First-principles data

* IrCoGe2 (iridium cobalt germanide) in Fm-3m, (110) face, 8.5 Å film: PET-OMat-S (machine-learned potential) γ_surf 0.5 J/m^2
* intermetallic TaRh3(0001) surface in P63/mmc, 19.9 Å film: DFT-r2SCAN γ_surf 2.6 J/m^2